{"formula": "gaseous V(OH)(OEt)3⁺", "case": "singlet, cation of: triethoxo(hydroxo)vanadium", "xc": "ωB97X-D3(BJ)", "shortest central atom–ligand distance d(V–O) [Å]": 1.684, "largest V–O separation between centre and ligand [Å]": 1.728, "smallest ∠(O–V–O) [degrees]": 107, "θ_max(O–V–O) [degrees]": 112}